La₄O in R3̄m, rhombohedral, Lu at the La position (Lu_La) (12-fold site), substituted fraction x = 1/28
functional: DFT (PBEsol)
near-Fermi-level density of states (DOS, window half-width ≈ 0.4 eV): 1.065 states/eV per atom

HRhS₂, 2D form
functional: hybrid DFT (HSE06)
electron affinity χ: 4.54 eV

AuInSn in F4̄3m, cubic, (110) slab, d_slab = 9.3 Å
functional: hybrid DFT (HSE06)
remark: doubtful
E_vac − E_F: 4.29 eV

SrThBr₆, 2D form
functional: DFT (r2SCAN)
ionization potential (IP): 6.95 eV

In3Al2N2P3 in Imm2
functional: hybrid DFT (HSE06)
unit cell dimension a: 3.757 Å
b: 3.844 Å
c lattice constant: 26.17 Å
ρ: 4.563 g/cc
mean nearest-neighbour (NN) spacing: 2.254 Å
minimum distance between any two atoms: 2.045 Å

Sr₂Zn₃Al in P6̄m2, hexagonal
functional: hybrid DFT (HSE06)
near-Fermi-level density of states (DOS, window half-width ≈ 0.4 eV): 0.510 states/eV per atom

Ta₂BP in P6₃/mmc, hexagonal
functional: PET-OMAD-S (machine-learned potential)
atomic volume: 13.8 A^3/atom

Cs₄ZnAs₂ in R3̄m, rhombohedral, neutral Zn vacancy (V_Zn), 28-atom cell, chemical potentials of the pure elements
functional: DFT (r2SCAN)
formation energy: 1.70 eV

BaIrGe in P4/nmm, Si substituting for Ge, 1 in 16
functional: DFT (r2SCAN)
unit cell dimension a: 4.194 Å
c lattice constant: 10.04 Å
average nearest-neighbor distance at the 4-coordinate dopant site: 2.371 Å
lattice volume change on a per-atom basis: -0.202 %

ordered SnS₁.₆Se₀.₄ in P3̄m1, trigonal, As at the S position (As_S) (site 3 of 4), substituted fraction x = 1/24
functional: rVV10
remark: doubtful
total spin magnetic moment of the cell: 0.196 μ_B
maximum local spin moment: 0.049 μ_B

ScFeAl₂ in P4/mmm, tetragonal
functional: r²SCAN+rVV10
near-Fermi-level density of states (DOS, window half-width ≈ 0.2 eV): 0.417 states/eV per atom
⟨v_F⟩: 4.268 10⁵ m/s
spin polarization around the Fermi energy: 4.52 %
maximum local spin moment: 2.331 μ_B

HfPd₂P₂ in P3̄m1, trigonal, (112̄0) slab, d_slab = 5.8 Å
functional: DFT (LDA)
E_vac − E_F: 5.00 eV

bixbyite indium(III) oxide in Ia3̄, cubic, Sb at the In position (Sb_In) (site 1 of 2), substituted fraction x = 1/16
functional: DFT (r2SCAN)
calculated largest energy gap near the Fermi level: 1.016 eV
calculated gap between the highest occupied and lowest unoccupied levels: 0.952 eV
measured: undoped In2O3 (Ia-3): band gap 2.6 eV (298 K, indirect)

La₂NiGaSi₂ in Imm2, orthorhombic, (010) slab, d_slab = 8.4 Å
functional: DFT (r2SCAN)
remark: doubtful: it includes the strain energy of another functional's geometry
surface formation energy: 1.37 J/m²

Mn2Rh3Ge in Cmmm
functional: PBEsol+DMFT
max. long-lived d moment (PM state): 3.962 μ_B
largest instantaneous d-shell magnetic moment: 4.063 μ_B

Sn₂Ge₉Si in Cm, monoclinic, Pb at the Sn position (Pb_Sn) (next to 4 Ge), substituted fraction x = 1/4
functional: DFT (r2SCAN)
substitutional energy: 0.59 eV

HfPd₂Ag in P4/mmm, tetragonal
functional: DFT (r2SCAN)
near-Fermi-level density of states (DOS, window half-width ≈ 0.4 eV): 0.329 states/eV per atom

MoSi2C3 in P63mc, neutral Cu interstitial, 48-atom cell, from the pure elements
functional: DFT (PBEsol)
formation energy: 3.08 eV

WRu₃ in I4/mmm, tetragonal, (100) slab, d_slab = 3.8 Å
functional: DFT (r2SCAN)
mean nearest-neighbour (NN) spacing: 2.490 Å
slab thickness between the outermost nuclei: 1.801 Å
minimum distance between any two atoms: 2.467 Å

MgY₂Sc in P4mm, tetragonal, (110) slab, d_slab = 14.9 Å
functional: HISS
calculated band gap: 0.00 eV

BaAgGa6 in P4/mmm, neutral Ag vacancy, 32-atom cell
functional: DFT (r2SCAN)
remark: doubtful: the average over energy may be far from the value at the Fermi level itself, and can even change the other way
near-Fermi-level density of states (DOS, window half-width ≈ 0.4 eV): 0.285 states/eV per atom

Ba₂CaPt₇Al₂ in R3̄m, rhombohedral
functional: DFT (r2SCAN)
near-Fermi-level density of states (DOS, window half-width ≈ 0.4 eV): 0.361 states/eV per atom

Pb₃Sn₃S₄Se₂ in P1̄, triclinic
functional: DFT (r2SCAN)
unit cell dimension a: 4.215 Å
b: 8.444 Å
c lattice constant: 9.438 Å

RuCoAg2 in P-3m1
functional: SevenNet-l3i5 (machine-learned potential)
shear modulus (VRH average): 34.71 GPa
Young's modulus E in the Hill approximation: 96.58 GPa
single-crystal elastic constant C11: 239.5 GPa
single-crystal elastic constant C12: 164.0 GPa
single-crystal elastic constant C13: 80.06 GPa
single-crystal elastic constant C33: 223.4 GPa